DFT results

According to scalar-relativistic PBE0, a free pair of neutral tin and bismuth atoms (lowest-lying state found, classical elastic scattering, repulsive part of the interaction, vs. relative kinetic energy) (remark: not checked against measurements) has a momentum-transfer cross section (at 100 eV) of 5.98 Å², a momentum-transfer cross section (at 300 eV) of 3.97 Å², a momentum-transfer cross section (at 1000 eV) of 2.32 Å² and a momentum-transfer cross section (at 3000 eV) of 1.30 Å².

At the transition-state theory on HSE06-D3(BJ)//r²SCAN+rVV10 level, HfCl4 adsorbed on a full inhibitor layer of acetylacetone (enol) (bound by Hacac + OH* → C5H7O2* + H2O; 3.0 per nm²) on hydroxylated monoclinic ZrO2(-111), with 4.5 bridging OH per nm² (1.33 nm² cell, gas at 10 Pa) (remark: not checked against measurements; the adsorbed precursor has a lower state, perhaps behind a barrier; with estimated vibrations) shows a log10 of the equilibrium fractional coverage by the intact molecule, ignoring reactions (250 °C) of -8.7.

At the HSE06 level, O-site Te (Te_O) in α-quartz SiO2 (net spin moment: 1 μB for charge +1, 0 μB for charge 0) (remark: such values missed their lab check) shows a relaxation energy (charge +1, from the geometry of charge 0) of 0.92 eV, a Huang Rhys factor (charge +1, from the geometry of charge 0) of 20, an effective phonon energy (charge +1, along the +1/0 configuration coordinate) of 35 meV, a relaxation energy (charge 0, from the geometry of charge +1) of 0.95 eV, a Huang Rhys factor (charge 0, from the geometry of charge +1) of 20 and an effective phonon energy (charge 0, along the +1/0 configuration coordinate) of 36 meV.

At the r²SCAN level, an O atom (bonded to 1 Ga and 3 Zn; 3.97 Å from the defect) at interstitial H (charge -1; as H on metal; nearest metals Zn at 1.8 Å, In at 1.9 Å, Zn at 2.5 Å, In at 3.4 Å and Zn at 3.5 Å) in amorphous InGaZnO4 (cooled at 3 K/ps) (remark: such values missed their lab check; a learned potential made the glass; usually not the lowest form at this charge; includes a lasting rearrangement of the glass) shows a quadrupole coupling C_Q of ¹⁷O of 2.13 MHz and a field-gradient asymmetry η of 0.42.

According to r²SCAN ΔSCF on r²SCAN+rVV10 geometries, an O atom (bonded to H and C, and to Ru of the surface) of intact adsorbed BuOH on bare Ru(0001) (coverage 0.99 per nm²) (remark: not checked against measurements) has a core-level O 1s binding-energy shift (relative to O bonded to H and C in gaseous BuOH, after adding the adsorbate-free surface's work function) of -0.63 eV, an initial-state part of the O 1s shift (relative to O bonded to H and C in gaseous BuOH, after adding the adsorbate-free surface's work function) of 2.62 eV and a final-state (screening) part of the O 1s shift (relative to O bonded to H and C in gaseous BuOH, after adding the adsorbate-free surface's work function) of -3.25 eV.

According to r²SCAN, Cu migration by the vacancy mechanism in Ta2C (P-3m1) (on Ta's site, paired with a vacancy of Ta) (remark: this method missed its lab check) has an activation energy of diffusion at a fixed vacancy concentration of 2.51 eV.

At the HSE06 level, Se-site S (S_Se) in monoclinic As2Se3 (Wyckoff site 4e with 2 As neighbors at an average distance of 2.41 Å, chemical potentials set to those of the pure elements) (remark: not checked against measurements) shows a formation energy with Fermi level in mid gap of -0.07 eV, a most stable charge with Fermi level in mid gap of 0.00 e and a formation energy with Fermi level at valence band top (charge 0) of -0.07 eV.

According to r²SCAN with HSE06 band edges, F-site S (S_F) in rhombohedral AlF3 (remark: an unsure finite-size correction; the carriers may be the host's own; a charge may not be stable; the host's gap may be too narrow; this method missed its lab check) has a transition level above valence band (+5/+4) of 0.78 eV and a transition level below conduction band (+5/+4) of 9.73 eV.

According to PBEsol (partly with r²SCAN force constants) + T-matrix and Boltzmann transport, Si-site vanadium in 4H-SiC (P63mc) (4H polytype, quasicubic silicon site, +1 charge state, defect density 1 × 10²⁰ cm⁻³, without phonon-electron scattering, orientational average) (remark: the same calculation in r2SCAN missed its lab check on dopants that give free carriers; from a small supercell, whose images affect the defect strongly) has a lattice thermal conductivity at 300 K (with only the defect's mass change) of 304 W/(m K).

At the DD-PBE0 level, N on O's site in amorphous In-Ga-Zn oxide (In:Ga:Zn = 10:1:1) (at an O site originally bonded to In at 2.07 Å, In at 2.10 Å, In at 2.16 Å, Fermi level at the conduction band minimum, against ½N2 and ½O2) (remark: a learned potential made the glass; not checked against measurements, and a related check on crystals missed; a single hole may be bound too weakly; one site in one model) shows a formation energy (charge 0) of 4.48 eV.

According to r²SCAN, N replacing O, plus added H, near the interface of an amorphous Al2O3 layer on amorphous InGaZnO4 (2.5 Å from interface 1 on the amorphous InGaZnO4 side) (remark: one site in one model; shallow levels aren't counted; the passivant doesn't stay bonded at the defect; includes a wider rearrangement of the stack) has a stable charge with the Fermi level at the VBM of amorphous InGaZnO4 of 4 e and a stable charge with the Fermi level at the CBM of amorphous InGaZnO4 of 0.00 e.

At the LAK on r²SCAN geometries level, an O atom (neighbours Ga at 1.83 Å (which has 3 O), Zn at 1.94 Å (4 O), Ga at 1.99 Å (5 O); 5.79 Å from the defect) at an O vacancy holding one H (charge 0; as H on metal; the missing O was bonded to 2 Ga and 1 Zn; nearest metals Zn at 1.9 Å, Ga at 1.9 Å, Ga at 2.3 Å, Zn at 3.3 Å and Ga at 3.3 Å) in amorphous ternary oxide containing gallium and zinc in a mole ratio of 1 to 1 (remark: not checked against measurements; a learned potential made the glass; this form is never the stable one in HSE06) shows an isotropic ¹⁷O hyperfine coupling of -35.6 MHz, a principal ¹⁷O hyperfine value (smallest in size) of -18.8 MHz, a principal ¹⁷O hyperfine value (middle in size) of -19.3 MHz and a principal ¹⁷O hyperfine value (largest in size) of -68.8 MHz.

According to transition-state theory on r²SCAN+rVV10, the reaction [C6H6N]* + MoO2Cl2 → Cl* + [C6H6N]MoO2Cl at a full inhibitor layer of aniline (bound by aniline + OH* → C6H6N* + H2O; 4.2 per nm²), less one molecule per cell, on amorphous HfO2 film surface with an areal OH density of 6.7/nm² (A = 1.19 nm², P = 10 Pa) (remark: not checked against measurements; from a constrained structure, not a true saddle; one patch of a glass that a learned potential made; the constraint may raise the top; with estimated vibrations) has a log10 of the prefactor of the reaction from the adsorbed state in s⁻¹ (400 °C) of 13.2 and a log10 of the rate constant of the reaction from the adsorbed state in s⁻¹ (400 °C) of 3.5.

According to TASK on r²SCAN geometries, Bi-doped Si3Ge (P-4m2, 2.08% of Si sites substituted, 7.5×10²⁰ cm⁻³) (ordered alloy, periodic array of neutral dopants, site beside 2 Si and 2 Ge, at the undoped r2SCAN lattice, site symmetry mm2, no spin-orbit coupling) (remark: the same calculation in HSE06 missed its lab check; another form is close in energy, and other methods may prefer it) has a calculated change in the band gap on doping (between the host-like band edges) of -0.021 eV.

At the r²SCAN+rVV10//rev-vdW-DF2 level, the reaction PH* → H* + P* on Si-terminated MnP-type RhSi(011) (axes b < a < c) (remark: not checked against measurements) shows a reaction energy (each species adsorbed separately) of -0.33 eV.

According to LDA, a parallel-stacked PtSe2 (top)/ZrS2 (bottom) bilayer in the AbC AbC configuration (stacking written from the bottom layer up, anion sites capitalized, lattice mismatch fully accommodated by strain) (remark: not checked against measurements) has a valence band maximum relative to the vacuum above of -5.711 eV and a conduction band minimum relative to the vacuum above of -5.501 eV.